Ag2Al (P21/m), (010) surface, 7.5 Å film | r2SCAN+SOC | work function 4.21 eV
Ag2 Mg6 Pt1(10-10) surface (P-3m1, #164), 4.1 Å thick film | r2SCAN+SOC (remark: doubtful: it includes the strain energy of another functional's geometry) | surface energy 1.01 J/m2
As1 Ge8 P7 Ru2 (P1, #1), dopant pair: middle | HISS (remark: doubtful: it includes the strain energy of another functional's geometry) | interaction energy of the pair (negative for attraction) 0.017 eV
ThSi2-type YSi2 | DFT-r2SCAN | density of states within about 0.4 eV of the Fermi level 0.424 states/eV per atom
Zr4InGeN2 (P-6m2), neutral N interstitial, 32-atom cell | DFT-r2SCAN | density of states within about 0.4 eV of the Fermi level 0.399 states/eV per atom
Cu8 Ni4 Y1 (C2/m, #12), neutral H interstitial (H_i), 26-atom supercell | DFT-r2SCAN | largest shift of a host atom 0.089 Å
Fr2 I4 Sn1, (100) slab, thickness ≈ 9 Å, indices referred to the ordered cell, Br substituted for the outermost I | TASK | computed smallest direct gap 1.952 eV
La2 Ni3 P4 (P-4m2, #115), neutral P vacancy (VP) (3-fold site), 36-atom supercell, referenced to the pure elements | PET-OMat-S (machine-learned potential) | defect formation energy 1.93 eV